Computed values

formula & space group & theory & result & experiment \\
\hline
F1 Mo1 O3 Rb1 & Cm & LDA & density ρ 4.47 g/cm³ & - \\
Hf1 Sc2 Se4 & P2/m & r²SCAN+rVV10 & density ρ 6.30 g/cm³; cohesive energy 5.46 eV per atom; electronic density of states at the Fermi level N(EF) 0.395 per eV per atom & - \\
cubic Laves phase ScAl₂ & - & r2SCAN & density ρ 3.05 g/cm³; energy above the convex hull of competing phases -54 meV per atom; cohesive energy 4.27 eV per atom; electronic density of states at the Fermi level N(EF) 0.56 per eV per atom & density = 3.017 g/cm³ (X-ray density) \\
Li1 P1 Sr1 & P6̄m2 & r²SCAN+rVV10 & density ρ 3.12 g/cm³; energy above the convex hull of competing phases 90 meV per atom; cohesive energy 3.44 eV per atom & - \\
Fe1 Os1 Si1 Ti1 & P3m1 & r2SCAN & density ρ 10.70 g/cm³; energy above the convex hull of competing phases 48 meV per atom; cohesive energy 6.12 eV per atom & - \\
lithium chloride & P6₃mc & r2SCAN & density ρ 1.72 g/cm³; energy above the convex hull of competing phases -1028 meV per atom; cohesive energy 3.51 eV per atom & LiCl (Fm-3m): density = 2.1 g/cm³ (given as relative density); LiCl (NaCl type, Fm-3m): cohesive energy = 3.58 eV per atom \\
NaAuSe & I4/mmm & r²SCAN+rVV10 & density ρ 5.75 g/cm³; energy above the convex hull of competing phases 92 meV per atom; cohesive energy 3.15 eV per atom & - \\
tin(II) sulfide & Ama2 & rev-vdW-DF2 & density ρ 5.15 g/cm³; energy above the convex hull of competing phases 14 meV per atom & SnS (orthorhombic, Pnma): density = 5.22 g/cm³ (298 K) \\
Ca1 P1 Pd1 & P6₃/mmc & r2SCAN & density ρ 4.94 g/cm³; energy above the convex hull of competing phases 14 meV per atom; cohesive energy 4.31 eV per atom; electronic density of states at the Fermi level N(EF) 0.59 per eV per atom & - \\
Ruddlesden-Popper barium orthoplumbate & - & r2SCAN & density ρ 7.29 g/cm³; energy above the convex hull of competing phases -23 meV per atom; cohesive energy 4.82 eV per atom & density = 7.34 g/cm³ (tetragonal) \\
Cl6 Tl4 Zn1 & R3̄c & r²SCAN+rVV10 & density ρ 5.89 g/cm³; energy above the convex hull of competing phases 38 meV per atom; cohesive energy 2.98 eV per atom & - \\
Ge1 Ni1 Pt2 & P4/mmm & r2SCAN & density ρ 15.61 g/cm³; energy above the convex hull of competing phases 61 meV per atom; cohesive energy 5.24 eV per atom; electronic density of states at the Fermi level N(EF) 0.25 per eV per atom & - \\
Cd1 Te4 Y3 & Pm3̄m & PBE & density ρ 6.17 g/cm³; energy above the convex hull of competing phases 169 meV per atom; cohesive energy 3.96 eV per atom; electronic density of states at the Fermi level N(EF) 0.50 per eV per atom & - \\
Ge1 Na1 P1 & R3m & r²SCAN+rVV10 & density ρ 3.24 g/cm³; energy above the convex hull of competing phases 25 meV per atom; cohesive energy 3.25 eV per atom & - \\
cuprous aluminum chloride & I4̄ & r2SCAN & density ρ 2.57 g/cm³; energy above the convex hull of competing phases -9 meV per atom & - \\
B2 CaPd & - & PBE & density ρ 5.50 g/cm³; energy above the convex hull of competing phases -10 meV per atom; cohesive energy 3.47 eV per atom; electronic density of states at the Fermi level N(EF) 0.37 per eV per atom & - \\
SnGeSe2 & R-3m & r²SCAN+rVV10 & density ρ 5.98 g/cm³; energy above the convex hull of competing phases 69 meV per atom; cohesive energy 3.52 eV per atom; electronic density of states at the Fermi level N(EF) 0.01 per eV per atom & - \\
Li2 O3 Th1 & C2/c & r2SCAN & density ρ 5.72 g/cm³; cohesive energy 5.84 eV per atom & - \\
Ni2 O6 Sc1 Y1 & R3 & r²SCAN+U & density ρ 5.47 g/cm³; energy above the convex hull of competing phases 75 meV per atom & - \\
TaSeS & R3m & rev-vdW-DF2 & density ρ 7.85 g/cm³; energy above the convex hull of competing phases 2 meV per atom; electronic density of states at the Fermi level N(EF) 0.88 per eV per atom & - \\
monoclinic sodium yttrium chloride & - & r2SCAN & density ρ 2.46 g/cm³; energy above the convex hull of competing phases 8 meV per atom; cohesive energy 3.83 eV per atom & - \\
Ba1 Tl3 & Pm3̄m & r2SCAN & density ρ 9.44 g/cm³; energy above the convex hull of competing phases 87 meV per atom; cohesive energy 2.38 eV per atom; electronic density of states at the Fermi level N(EF) 0.78 per eV per atom & - \\
As2 In1 Rb3 & Ibam & r²SCAN+rVV10 & density ρ 4.00 g/cm³; cohesive energy 2.46 eV per atom & - \\
ScAlH6 & R-3 & r2SCAN & density ρ 1.68 g/cm³; energy above the convex hull of competing phases 168 meV per atom; cohesive energy 2.87 eV per atom & - \\
Ca3 In2 N4 & C2/c & r2SCAN & density ρ 4.78 g/cm³; cohesive energy 3.98 eV per atom & - \\
In4 N2 S3 & C2/m & r²SCAN+rVV10 & density ρ 5.64 g/cm³; energy above the convex hull of competing phases 154 meV per atom; cohesive energy 3.62 eV per atom & - \\
rock-salt calcium telluride & - & r2SCAN & density ρ 4.28 g/cm³; cohesive energy 4.10 eV per atom & density = 4.33 g/cm³ (B1), cohesive energy = 662 kJ/mol (heats of formation) \\
LaYCF & P-3m1 & r2SCAN & density ρ 5.52 g/cm³; energy above the convex hull of competing phases 32 meV per atom; cohesive energy 5.88 eV per atom; electronic density of states at the Fermi level N(EF) 0.38 per eV per atom & - \\
Na2 O3 Pt1 & C2/m & r2SCAN & density ρ 7.16 g/cm³; energy above the convex hull of competing phases 6 meV per atom; cohesive energy 4.06 eV per atom & - \\
KAgI2 & Cmc21 & PBEsol & density ρ 4.52 g/cm³ & - \\
Cs2 H6 Na1 Y1 & Fm3̄m & r²SCAN+rVV10 & density ρ 3.31 g/cm³; energy above the convex hull of competing phases 69 meV per atom; cohesive energy 2.51 eV per atom & - \\
Ti2CH2 & P-3m1 & r²SCAN+rVV10 & density ρ 4.41 g/cm³; energy above the convex hull of competing phases -103 meV per atom; cohesive energy 5.31 eV per atom; electronic density of states at the Fermi level N(EF) 0.16 per eV per atom & - \\